Computed values

Q: What does r²SCAN give for O on F's site next to O on F's site in CaF2 (Fm-3m) (charge 0, D2h symmetry, local vibrational mode: the 3rd highest of 3) (remark: may lie within the host's longitudinal optical band)?
A: The share of the mode's kinetic energy (on the other of the defect's two O) is 0.46, the share of the mode's kinetic energy (on one of the defect's two O) is 0.42, the share of the mode's kinetic energy (on a Ca 2.24 Å from the defect's O) is 0.02, the share of the mode's kinetic energy (on a Ca 2.25 Å from the defect's O) is 0.02 and the angle of the motion from a ⟨110⟩ direction (for the other of the defect's two O) is 0 degrees.

Q: What does r²SCAN give for Be on C's site in 4H-SiC (P63mc) (4H polytype, charge +2, on the C site with 4 Si at 1.89 Å) (remark: such values missed their lab check)?
A: The initial-state C 1s binding-energy shift from the perfect crystal (one atom 2.2 Å from the defect's centre) is 1.81 eV, the initial-state C 1s binding-energy shift from the perfect crystal (one atom 2.4 Å from the defect's centre, the lower in value of 2 sorts there) is 1.57 eV, the initial-state C 1s binding-energy shift from the perfect crystal (one atom 2.4 Å from the defect's centre, the higher in value of 2 sorts there) is 1.63 eV, the initial-state C 1s binding-energy shift from the perfect crystal (one atom 3.1 Å from the defect's centre) is 1.12 eV, the initial-state C 1s binding-energy shift from the perfect crystal (one atom 3.2 Å from the defect's centre, the lower in value of 2 sorts there) is 0.91 eV and the initial-state C 1s binding-energy shift from the perfect crystal (one atom 3.2 Å from the defect's centre, the higher in value of 2 sorts there) is 1.17 eV.

Q: What does r²SCAN give for B on N's site next to Be on B's site in h-BN (P63/mmc) (at the measured lattice, charge +3, atom: Be with 3 N at 1.73 to 1.78 Å and 1 B at 2.00 Å, part of the defect)?
A: The Bader charge of Be (ground state) is 1.68 e.

Task: estimate the HISS result for a pair made of a substitutional Ca impurity at the Hf site and a H interstitial (Ca(Hf)–H(i)) in m-HfO2 (spin state with total moment 1 μB for defect charge 0 and 0 μB for defect charge -1) (remark: one charge is never the lowest (negative U); such values missed their lab check).
Answer: vertical emission energy if radiative (electron capture at charge 0) 3.79 eV

Q: What does detailed balance with unit sticking on r²SCAN+rVV10//rev-vdW-DF2 give for Al(N(CH3)2)3 adsorbed on Al-terminated Ni2Al3(10-11) (remark: the same calculation in rev-vdW-DF2 missed its lab check on binding energies)?
A: The log10 of the desorption rate constant in s⁻¹ (200 °C) is -15.5, the log10 of the desorption rate constant in s⁻¹ (300 °C) is -9.5 and the log10 of the desorption rate constant in s⁻¹ (400 °C) is -5.3.

Q: What does r²SCAN with HSE06 band edges give for Cr on Al's site in Ga3AlP4 (P-43m) (an ordered alloy) (remark: this method missed its lab check)?
A: The highest stable charge is 1 e.

Q: What does ωB97M(2) with measured sublimation enthalpies give for the reaction Ir(hfac)(CO)2(g) + 7/4 O2(g) → Ir(s) + CF3CHO(g) + 3/2 CF2O(g) + 3/2 CO2(g) + 2 CO(g) (hfac: hexafluoroacetylacetonate) (remark: the same calculation in ωB97M-V missed its lab check)?
A: The reaction enthalpy at 298 K is -5.63 eV.

Q: What does transition-state theory on r²SCAN+rVV10 give for one N2 molecule in Hf2Si2O5N2 with an amorphous structure (one amorphous cell, at the diffusion path's bottleneck, nearest atom 1.81 Å from its center in the gas-free matrix, minimum penetrant–matrix distance N–Hf 2.11 Å) (remark: not checked against measurements; a learned potential made the glass; bonds of the glass change; for the intact gas, which may also react with the glass; uncertain by an order of magnitude or more; a real film may be far more permeable)?
A: The log10 of the permeability in mol/(m s Pa) (that cell's, dilute gas, 25 °C) is -83.0, the log10 of the permeability in mol/(m s Pa) (that cell's, dilute gas, 200 °C) is -58.1, the log10 of the permeability in mol/(m s Pa) (that cell's, dilute gas, 400 °C) is -45.4 and the log10 of the permeability in mol/(m s Pa) (that cell's, dilute gas, 900 °C) is -32.6.

Q: What does rev-vdW-DF2//r²SCAN+rVV10 give for Si(100)-(2×1):H (one H on each dimer atom) after adsorbing 5.1 HF per nm² (1.18 nm² surface cell) (remark: a rebuilt layer, which a real surface needn't reach; r2SCAN+rVV10 missed its lab check on level shifts)?
A: The shift of the vacuum level from the unmodified surface (against the potential deep in the slab) is 0.73 eV.

Task: estimate the r²SCAN+rVV10 result for the band of the rock of CH3 bonded to Mo and Si (the 2nd highest in wavenumber of 3 such; 2 modes per cell) at the reacting site after the step SiHMe3 → SiMe3* + H* on bare Mo(110) (1.1 nm² cell) (remark: not checked against measurements; the product may have lower forms).
Answer: infrared intensity (per cell, field normal to the surface) 0.2 km/mol

Task: estimate the HSE result for a pair made of a substitutional S impurity at the As site and an In vacancy (S(As)–V(In)) in CuAu-I ordered InGaAs2 (P-4m2) (ordered phase of the alloy, minimum-energy defect configuration at each q) (remark: not checked against measurements).
Answer: change in formation energy at a hydrostatic volume change of -1.5% (charge -1, Fermi level at the valence band top) -179 meV, change in formation energy at a hydrostatic volume change of +1.5% (charge -1, Fermi level at the valence band top) 156 meV, change in formation energy at -2% biaxial strain in the (001) plane (charge -1, Fermi level at the valence band top) -517 meV, change in formation energy at +2% biaxial strain in the (001) plane (charge -1, Fermi level at the valence band top) 356 meV, change in formation energy at -1% strain under uniaxial stress along [100] of the tetragonal cell in the most favourable orientation (charge -1, Fermi level at the valence band top) -204 meV and change in formation energy at +1% strain under uniaxial stress along [100] of the tetragonal cell in the most favourable orientation (charge -1, Fermi level at the valence band top) 25 meV

Task: estimate the HSE06 ΔSCF on r²SCAN geometries result for a pair made of a substitutional In impurity at the Ga site and a Li interstitial (In(Ga)–Li(i)) in hexagonal GaN (charge +1, atom: In with 4 N at 2.10 to 2.12 Å, part of the defect) (remark: such values missed their lab check, which had only other elements).
Answer: core-level In 3d binding-energy shift (relative to In on Ga's site at charge 0) 0.41 eV

Task: estimate the PBEsol on HSE06 geometries result for a pair made of a substitutional Ti impurity at the Hf site and an O vacancy (Ti(Hf)–V(O)) in hafnon (HfSiO4) (charge +1, spin 1/2, about Cs symmetry, nucleus: Si with 4 O at 1.63 to 1.65 Å, 3.56 Å from the atom with the most spin) (remark: the isotropic part lacks core polarization).
Answer: isotropic ²⁹Si hyperfine coupling a -16.3 MHz and axial ²⁹Si hyperfine coupling b (A∥ = a + 2b) -0.72 MHz

Task: estimate the r²SCAN result for Re (P6_3/mmc) (stretched along [0001], otherwise unconstrained) (remark: in r2SCAN the structure is unstable, or nearly so, even before it's strained).
Answer: true tensile stress (at 1% tensile strain) 5.89 GPa, true tensile stress (at 2.5% tensile strain) 14.5 GPa, true tensile stress (at 5% tensile strain) 27.2 GPa, true tensile stress (at 7.5% tensile strain) 37.5 GPa, true tensile stress (at 10% tensile strain) 45.4 GPa and true tensile stress (at 12.5% tensile strain) 49.9 GPa

Q: What does GGA-PBEsol give for the band of the bend of GeH bonded to three Si (2 modes per cell) at the reacting site before the step O-H* + SiMe3(NMe2) → O-SiMe3* + HNMe2 on Si0.5Ge0.5(100), with OH on each dimer's Si and H on its Ge, on alternate sides of the row (cell area 1.2 nm²) (remark: not checked against measurements; one random arrangement of the alloy; rough, from few k-points)?
A: The infrared intensity (per cell, summed over both in-plane directions) is 660 km/mol.

Q: What does HSE06 on r²SCAN geometries give for an O atom (bonded to 3 Ga; 3.67 Å from the defect) at interstitial H (charge +1; as a hydroxyl; nearest metals Ga at 2.4 Å, In at 2.6 Å, Ga at 2.7 Å, Ga at 2.9 Å and Ga at 3.0 Å) in amorphous In-Ga oxide (In:Ga = 1:5) (remark: such values missed their lab check; a learned potential made the glass)?
A: The quadrupole coupling C_Q of ¹⁷O is 4.44 MHz.